First-principles data

| Compound | Symmetry | System | Functional | Remark | Result |
|---|---|---|---|---|---|
| RaAs2O6 | P-31m | (10-11) surface, 10.4 Å film | BEEF-vdW | - | electron affinity (EA) 3.75 eV |
| L12 TiAl3 | Pm-3m | - | LDA | - | density of states N(E) averaged over approximately EF ± 0.2 eV 0.606 states/eV per atom; average band velocity magnitude at EF 5.000 10⁵ m/s |
| Hg8STe7 | Fmm2 | - | r2SCAN0 | - | computed largest eigenvalue gap in the neighborhood of the Fermi level 0.536 eV; computed E_LUMO − E_HOMO 0.536 eV |
| antiperovskite Ba3SnO | Pm-3m | N substituting for O, 1 in 8 | GAM | - | computed E_LUMO − E_HOMO 0.000 eV |
| AgRhGeS4 | Imma | neutral vacant germanium site, 28-atom cell, chemical potentials of the pure elements | HSE06 | doubtful: it includes the strain energy of another functional's geometry | E_form 5.15 eV |
| Ir3PtGa4 | P4/mmm | neutral gallium-on-iridium antisite (next to 8 Ga, 5 Ir and 1 Pt), 32-atom cell, chemical potentials of the pure elements | PET-OMAD-S (machine-learned potential) | - | E_form 1.28 eV |
| Mg3NiIn3Ge2 | P31m | neutral germanium-on-magnesium antisite, supercell size: 27 atoms | PBEsol | - | density of states N(E) averaged over approximately EF ± 0.4 eV 0.335 states/eV per atom |
| K2NaFeO3 | Cmme | fluorine atom occupying an oxygen lattice site (next to 1 Fe), 1 in every 12 substituted | HSE06 | - | computed largest eigenvalue gap in the neighborhood of the Fermi level 2.839 eV; computed E_LUMO − E_HOMO 2.839 eV; net spin magnetization integrated over the cell 1 μ_B; largest local spin magnetic moment μ_spin 3.863 μ_B |
| Fe5Co4 | I4/mmm | - | PET-OMat-S (machine-learned potential) | - | V/N 11.4 A^3/atom |
| beta-K2SO4-type Ba2SiO4 | - | bismuth atom occupying a silicon lattice site, 1 in every 4 substituted | PBEsol | - | net spin magnetization integrated over the cell 1 μ_B; largest local spin magnetic moment μ_spin 0.295 μ_B |
| BaPdCu5P2 | P4/mmm | arsenic atom occupying a phosphorus lattice site, 1 in every 8 substituted | HISS | - | density of states N(E) averaged over approximately EF ± 0.4 eV 0.146 states/eV per atom |
| Mo4S7Te | P3m1 | indium atom occupying a molybdenum lattice site (site 4 of 4), 1 in every 12 substituted | r2SCAN+D3(BJ) | - | computed E_LUMO − E_HOMO 0.000 eV |